Simulation summary

compound, space group, functional, remark, formation energy per atom [eV/atom]
Ag2Sc, I4/mmm, LAK, doubtful: it includes the strain energy of another functional's geometry, -0.1
HfNb4VN6, P3m1, MACE-MPA-0 (machine-learned potential), -, -1.1
C15 Bi2Cs, -, rSCAN, doubtful: it includes the strain energy of another functional's geometry, -0.3
CaLiTl2, F-43m, LDA, doubtful: it includes the strain energy of another functional's geometry, -0.3